First-principles data

Formula & Case & Theory & Remark & Result \\
\hline
amorphous SiO₂ with 4.1 OH/nm² & 1,2,4-triazole adsorbed, 1.45 nm² supercell & r2SCAN+rVV10 & not checked against measurements; one patch of a glass that a learned potential made; the slab has a lower form & non-dissociative adsorption energy (negative if bound) -1.26 eV \\
intermediate of the gas-phase oxidative addition Ru(dmbd)(CO)2 + H2 → RuH2(dmbd)(CO)2 & singlet, with both the old and the new bonds; dmbd: 2,3-dimethylbutadiene & r2SCAN-D4//ωB97X-D3(BJ) & not checked against measurements & 298 K enthalpy referenced to the isolated reactants -70.3 kJ mol⁻¹ \\